Simulation summary

| Formula | System | Functional | Remark | Log10 of the binding constant at 25 °C |
|---|---|---|---|---|
| ligand substitution in water (SO4²⁻ + [Bi(H2O)8]³⁺ ⇌ [Bi(SO4)(H2O)6]⁺ + 2 H2O) | ligand, in any protonation state: sulfate | ωB97M-V/C-PCM//B3LYP-D4 with no outer waters | the same calculation in ωB97M-V/SMD missed its lab check | 22.0 |
| ligand substitution in aqueous medium according to [Ag(H2O)4]⁺ + C5H7O2⁻ → [Ag(C5H7O2)(H2O)2] + 2 H2O | ligand, in any protonation state: acetylacetonate | r2SCAN-D4/SMD//B3LYP-D4 with 12 explicit outer waters | the same calculation in ωB97M-V/SMD missed its lab check; the method's mean absolute error on like measurements is 1.9 log units | 3.3 |